With PBEsol on HSE06 geometries, we obtain for an O vacancy with added H (charge -1; 0.8 Å into the amorphous SiO2 from the interface; nearest its centre are O at 1.2 Å, Si at 1.3 Å and H at 1.3 Å) in a stack of SiO2 on (11-20) 4H-SiC (remark: atoms' shifts narrowly missed their lab check; one small model of the interface; its carriers may lie in a trap of the stack's own; the passivant doesn't stay bonded at the defect) a C 1s ΔBE due to the defect (initial state, single atom, r = 3.8 Å from the defect centre) of -0.21 eV, a Si 2p ΔBE due to the defect (initial state, single atom, r = 3.9 Å from the defect centre) of -0.87 eV, an O 1s ΔBE due to the defect (initial state, single atom, r = 4.1 Å from the defect centre) of -0.20 eV, a Si 2p ΔBE due to the defect (initial state, single atom, r = 4.1 Å from the defect centre) of -0.43 eV and an O 1s ΔBE due to the defect (initial state, single atom, r = 4.4 Å from the defect centre) of -0.50 eV.